| Crystal | Space group | System | Theory | Result |
|---|---|---|---|---|
| TiRuAl2 | F-43m | under an applied pressure of 12 GPa | r²SCAN | wavenumber of the lowest-lying optical phonon at the Brillouin zone centre (negative if imaginary) 226.1 cm^-1; κ_l,avg (300 K) 23.56 W/m·K; mean κ_lat of the monoisotopic crystal at room temperature 24.68 W/m·K |
| Nb8Ag | I4/mmm | +0.5% isotropic strain within the (001) plane | r²SCAN | wavenumber of the lowest-lying optical phonon at the Brillouin zone centre (negative if imaginary) 102.3 cm^-1 |